Computed values

* HgMnSSe (space group Cm): DFT-HSE06 (remark: not the ground state) mean bond length at the Mn site for 4-fold coordination 2.514 Å
* Ba₂Co₃MnSb₄ (space group C222): DFT-PBEsol mean bond length at the Mn site for 4-fold coordination 2.581 Å